an added fluorine atom in amorphous Ta₂N (in one simulation cell, at the energetically most favorable site, 2.21, 2.32, 2.71 and 2.78 Å from neighboring Ta atoms) was studied in r²SCAN (remark: a most stable site has a host atom moved to another place, and a lower one may have been missed; a learned potential made the glass), where its Bader charge of F equals -0.81 e, its rough partial volume of F equals 11.7 Å³ and its largest displacement of a host atom (one of N) equals 2.02 Å.
The reaction C2H5O* → C2H4O + H* at a full inhibitor layer of ethanol (bound by EtOH → C2H5O* + ½ H2; 4.7 per nm²) on clean (111) surface of copper (1.48 nm² of surface per supercell) was studied in r2SCAN+rVV10 (remark: this method missed its lab check on layers' densities and losses), where its activation barrier equals 1.10 eV, its reaction energy (to the adsorbed products) equals 0.74 eV, its reaction energy (to the separated products) equals 1.18 eV and its desorption energy of the gaseous product equals 0.44 eV.
Within r2SCAN+rVV10, La/Ta co-doped tetragonal HfO₂ (P42/nmc) with 6.25% La and 6.25% Ta on the cation sites (fully relaxed, single Hf₂₈La₂Ta₂O₆₄ SQS) (remark: the tetragonal cell is distorted, and is tetragonal only on average) is found to have a mean Born effective charge of La of 4.24 e, a mean Born effective charge of Hf of 5.24 e, a mean Born effective charge of Ta of 6.21 e and a mean Born effective charge of O of -2.62 e.
Within transition-state theory on r2SCAN+rVV10, the reaction Ru(EtCp)2 → C14H17Ru* + H* (by C-H scission, and then H2O leaves to the gas; Ru(EtCp)2 = bis(ethylcyclopentadienyl)ruthenium) at a full inhibitor layer of acetylacetone (enol) (bound by Hacac + OH* → C5H7O2* + H2O; 2.8 per nm²), less one molecule per cell, on Cu₂O(100) model of the Cu native oxide, with 5.6 bridging OH sites per nm² (A = 1.43 nm², P = 10 Pa) (remark: not checked against measurements; with estimated vibrations) is found to have a Arrhenius activation energy of the reaction from the adsorbed state (250 °C) of 1.44 eV, a log10 of the prefactor of the reaction from the adsorbed state in s⁻¹ (250 °C) of 13.5, a log10 of the rate constant of the reaction from the adsorbed state in s⁻¹ (250 °C) of -0.3, a log10 of the reverse rate constant in s⁻¹ (250 °C) of 2.9 and a log10 of the reaction probability per collision (250 °C) of -10.8.
Within ωB97M-V//ωB97X-D3(BJ), the gas-phase fragmentation of the loose ion–neutral complex CF₃SO₃H⁻ to H⁻ + CF₃SO₃ (parent molecule: trifluoromethanesulfonic acid) (remark: not checked against measurements) is found to have a dissociation energy at 0 K of 5.62 eV.
the gas-phase electron collision with CHF=CH that yields a singly charged atomic hydrogen cation, neutral CHFC and 2 free electrons (parent molecule: 2-fluorovinyl radical) was studied in CCSD(T)//ωB97X-D3(BJ) (remark: not checked against measurements), where its thermochemical threshold energy at 0 K equals 17.60 eV.
Within ωB97M-V//ωB97X-D3(BJ), an intermediate of the gas-phase ligand exchange Al(CH3CH(CH3)O)(CH3)2 + AlCl3 → Al(CH3)2Cl + Al(CH3CH(CH3)O)Cl2 (spin multiplicity 1, containing both the breaking and the forming bonds) (remark: not checked against measurements) is found to have an enthalpy at 298 K relative to the separated reactants of -226.8 kJ/mol.
Within r2SCAN+rVV10, wurtzite-type GaN with beryllium substituted on 8.33% and germanium on 8.33% of the cation sites (fully relaxed, single Ga₄₀Be₄Ge₄N₄₈ SQS) is found to have an effective coordination number of N of 3.9 and a mean bond length of N of 1.920 Å.
GaN (P6₃mc) (wurtzite phase, under uniaxial tensile stress in the [2-1-13] direction) was studied in PBEsol, where its true tensile stress (at 15% tensile strain) equals 31.8 GPa, its true tensile stress (at 17.5% tensile strain) equals 34.6 GPa, its true tensile stress (at 20% tensile strain) equals 35.9 GPa, its true tensile stress (at 21.2% tensile strain) equals 35.8 GPa, its true tensile stress (at 21.9% tensile strain) equals 35.4 GPa and its true tensile stress (at 22.5% tensile strain) equals 34.2 GPa.
Within r2SCAN ΔSCF, an In atom (with a share of the trapped electrons; neighbours O at 2.12, 2.18 and 2.18 Å; nearest metal Zn at 2.49 Å; 4.74 Å from the defect) at interstitial H (charge -1; as a hydroxyl; nearest metals Zn at 2.4 Å, In at 2.7 Å, In at 2.8 Å, Zn at 2.9 Å and In at 2.9 Å) in low-density a-InGaZnO₄ (ρ = 4.75 g/cm³) (remark: not checked against measurements; a learned potential made the glass; metals trap two of the electrons, and in HSE06 such forms are almost never as stable as charge +1; includes a lasting rearrangement of the glass; without the cell's charged background, about 0.2 eV higher per unit of positive charge) is found to have a core-level In 3d binding-energy shift (relative to its element's mean in the defect-free film) of -0.39 eV.
the uncharged aqueous species [Si(C₃H₅O₃)(OH)₃] (tetrahedral, singlet, ligand bound by 1 alcohol O, protonated at carboxyl O; ligand, in any protonation state: L-lactate) was studied in B3LYP-D4/C-PCM with no outer waters, where its highest harmonic wavenumber equals 3815 cm-1.
An O atom (bonded to 3 In and 1 Zn; 3.64 Å from the defect) at an O vacancy holding one H (charge -1; as H on metal; the missing O was bonded to 3 In; nearest metals In at 1.9 Å, In at 2.0 Å, In at 2.4 Å, In at 2.7 Å and Zn at 4.0 Å) in amorphous In-Zn oxide (In:Zn = 5:1) was studied in HSE06 on r2SCAN geometries (remark: such values missed their lab check; a learned potential made the glass; the structure isn't a minimum in HSE06; it may ionize in a larger cell; metals trap two of the electrons, and in HSE06 such forms are almost never as stable as charge +1), where its quadrupole coupling C_Q of ¹⁷O equals -2.98 MHz.
Within LDA on r2SCAN geometries, slip by 1/3[-12-10] on (10-11) in Cd (P6₃/mmc) (remark: not checked against measurements) is found to have a unstable stacking fault energy (also relaxed sideways) of 332 mJ/m².
Within r2SCAN on r2SCAN+rVV10 geometries, the reaction Si-O + H2 → Si-H + H-O of one molecule with one Si-O bond in SiO₂ in non-crystalline form (one site chosen for a low-lying TS, d(Si–O) = 1.65 Å, ∠Si–O–Si = 157°, 4 O on the attacked Si, 2 Si on the leaving O) (remark: the same calculation in r2SCAN+rVV10 missed its lab check on reaction energies; a learned potential made the glass) is found to have a reaction energy (from the free gas and the empty glass, negative if favourable) of 0.35 eV.
Within scalar-relativistic r2SCAN, the isolated neutral He–Os diatomic system (zero of energy at infinitely separated atoms, lowest electronic state obtained) (remark: not checked against measurements) is found to have an interaction energy (0.35 Å apart) of 688.0 eV, an interaction energy (0.4 Å apart) of 485.5 eV, an interaction energy (0.45 Å apart) of 349.0 eV and an interaction energy (0.5 Å apart) of 254.7 eV.
I⁻ production by DEA to gas-phase TaI₄ with TaI₃ as the neutral fragment was studied in CCSD(T)//ωB97X-D3(BJ) (remark: not checked against measurements; a ground state's spin is unsure), where its thermochemical threshold energy at 0 K equals 0.11 eV.
Within rev-vdW-DF2 on r2SCAN+rVV10 geometries, one Ne atom in AlN in non-crystalline form (most stable location in one simulation box, center-to-nearest-atom distance in undisturbed glass: 1.57 Å, shortest contact: Ne···Al 2.26 Å) (remark: not checked against measurements; a learned potential made the glass; bonds of the glass change; counted from a lower form of the glass) is found to have a solution energy (from the free gas, negative if bound) of 1.39 eV.
the aqueous equilibrium [Ga(H2O)6]³⁺ + C6H5O7³⁻ ⇌ [Ga(C6H5O7)(H2O)3] + 3 H2O (ligand, in any protonation state: citrate) was studied in PBE0-D3(BJ)/SMD//B3LYP-D4 with no outer waters (remark: the same calculation in ωB97M-V/SMD missed its lab check; the method's mean absolute error on like measurements is 8.8 log units), where its log10 of the binding constant at 25 °C equals 37.3.
Within PBEsol on HSE06 geometries, the C–B complex (Cᵢ–B(Si)) in diamond cubic Si (Fd-3m) (charge 0, spin 1/2, about C2v symmetry, nucleus: Si with 4 Si at 2.34 to 2.36 Å, 6.57 Å from the atom with the most spin, mean of 4 alike) is found to have a net spin on the atom (in its Voronoi cell) of 0.006 electrons.
Within ωB97M-V//ωB97X-D3(BJ), gaseous IrCp(CO)(PH3) (name: carbonyl(cyclopentadienyl)(phosphine)iridium) (remark: the ion is at best metastable) is found to have a Ir 5d share of the extra electron's orbital in the relaxed anion of 32 %, a C 2p share of the extra electron's orbital in the relaxed anion of 26 %, a P 3p share of the extra electron's orbital in the relaxed anion of 10 %, a Ir 6s share of the extra electron's orbital in the relaxed anion of 8 %, a P 3s share of the extra electron's orbital in the relaxed anion of 7 % and a share of the extra electron's orbital in the relaxed anion that lies outside the free atoms' occupied shells of 7 %.
breakdown of CCCHCO already adsorbed on cobalt (0001) into CHCC* and CO* was studied in rev-vdW-DF2, where its C-C distance in the transition state (breaking bond) equals 1.68 Å, its magnitude of the transition state's imaginary frequency (rigid slab) equals 228 cm-1, its net Bader charge on the adsorbate in the transition state equals -1.13 e and its zero-point correction to the forward barrier equals -0.05 eV.
Within PBEsol ΔSCF on r2SCAN+rVV10 geometries, a surface Ta atom (bonded to 5 N, and to S of the adsorbate; 0.6 Å below the adsorbate-free surface's top heavy atom) beside intact adsorbed EtSH on clean c-TaN(100) with a distorted structure (surface coverage 0.65 nm⁻²) (remark: its lab check passed, but had no case like this; the thin slab distorts; the surface is metastable, as it has a lower form; the slab is probably too thin, so it may be 0.4 eV off) is found to have a core-level Ta 4f7/2 binding-energy shift (relative to the substrate's own line) of -0.17 eV.
Within rev-vdW-DF2, Mo/N-terminated β-Mo₂N(001) with adsorbed Mo(HCl)NCl is found to have a net Bader charge on the adsorbate of -0.77 e, a work function change on adsorption (one adsorbate per 1.08 nm²) of -0.16 eV and a highest harmonic wavenumber of the adsorbate of 2779 cm-1.
The H–C complex (Hᵢ–C(Si)) in β-Si₃N₄ (P6₃/m) (charge -3, C1 symmetry, local vibrational mode: the 2nd highest of 3 found about its light atoms, a bend or wag of H across its bond to C) was studied in HSE06 at r2SCAN's lattice (remark: further local modes may be missing), where its harmonic wavenumber equals 1436 cm-1.
Within transition-state theory on r2SCAN+rVV10, the reaction O-H* + HfCp(NMe2)3 → O-Hf(C5H5)(NMe2)2* + HNMe2 (HfCp(NMe2)3 = (cyclopentadienyl)tris(dimethylamido)hafnium) at a full inhibitor layer of trimethoxy(propyl)silane (bound by Si(nPr)(OMe)3 + H* → SiC5H13O2* + CH4O; 2.5 per nm²) on amorphous HfO2 with 6.7 OH per nm² (1.19 nm² cell, gas at 10 Pa) (remark: not checked against measurements; from a constrained structure, not a true saddle; one patch of a glass that a learned potential made; with estimated vibrations) is found to have a log10 of the prefactor of the reaction from the adsorbed state in s⁻¹ (250 °C) of 8.1 and a log10 of the rate constant of the reaction from the adsorbed state in s⁻¹ (250 °C) of -30.6.
polar orthorhombic (Pca21) Hf₀.₂₅Zr₀.₇₅O₂ with Sc on 6.25% of the cation sites and compensating vacancies on 1.56% of the O sites (0 GPa, Zr₂₃Hf₇Sc₂O₆₃ quasirandom supercell, single configuration, single domain, 1-axis on the long axis, 3-axis on the polarization vector as defined from cubic fluorite) was studied in LDA (remark: not checked against measurements), where its piezoelectric constant d33 equals -2.9 pm/V, its piezoelectric constant d31 equals -0.3 pm/V, its piezoelectric constant d32 equals -2.7 pm/V, its piezoelectric constant d15 equals -1.5 pm/V, its piezoelectric constant d24 equals 9.1 pm/V and its piezoelectric constant d33,f of a clamped film (along c) equals -3.91 pm/V.
Within rev-vdW-DF2//r2SCAN+rVV10, the etch step (*Ge)2Ge(OH)2 + H2O(g) → (*Ge)Ge(OH)3 + *GeH (H2O breaking the Ge-Ge back bond; once the site has reacted with 1 H2O) on Si₀.₅Ge₀.₅(100)-(2×1) surface, each dimer atom capped by one H (periodic surface cell, 1.22 nm² in area) (remark: r2SCAN+rVV10 missed its lab check on barriers; one random arrangement of the alloy) is found to have an activation barrier (from the adsorbed state) of 1.53 eV, a transition-state energy (relative to the separated reactants) of 1.06 eV and a reverse barrier of 0.80 eV.
Bi adatom on free-standing 1L 1H-MoTe₂ with one V_Mo point defect was studied in rev-vdW-DF2 on r2SCAN+rVV10 geometries (remark: the same calculation in r2SCAN+rVV10 missed its lab check), where its binding energy (at its deepest site, against the free atom, positive if bound) equals 2.93 eV, its energy relative to the free atom (at the transition state for passing through) equals -0.73 eV, its energy relative to an adatom on the pristine sheet (at its deepest site) equals -2.47 eV and its energy relative to an adatom on the pristine sheet (at the transition state for passing through) equals -0.27 eV.
The reaction In* + F* + CH4(g) → In(CH3)* + HF(g) at a top In atom (originally bonded to 6 F) on (01-12)-oriented InF₃ surface (periodic surface cell, 1.17 nm² in area) was studied in r2SCAN+rVV10 (remark: not checked against measurements), where its reaction energy of the ligand's uptake equals 1.69 eV.
Within r2SCAN+rVV10, Ruddlesden-Popper Ba2SnO4 (stress-free, space group I4/mmm, the ideal Ruddlesden-Popper cell's axes a ≤ b) (remark: not checked against measurements) is found to have a mean bond angle at the anions that join octahedra of 180.0 degrees.
Within DD-r2SCAN, Au at a substitutional site in diamond-cubic Ge (net magnetization 0 μB (q = +1), 1 μB (q = 0)) (remark: the spin is unsure; depends on the cell's size) is found to have a transition level above valence band (+1/0) of 0.09 eV and a transition level below conduction band (+1/0) of 0.61 eV. Experiment gives Ge (Fd-3m) a defect level above the valence band of 0.044 eV (for Au, donor, +/0, substitutional, DLTS) and a defect level below the conduction band of 0.62 eV (for Au, 300 K, donor).
Within r2SCAN+rVV10, Ta_5 on single-layer MoS₂ (no reaction with the surface) (remark: this method missed its lab check; rests on an intact structure that is metastable against reacting with the surface) is found to have an energy of the heaped or upright form less the flat-lying form of -1.25 eV.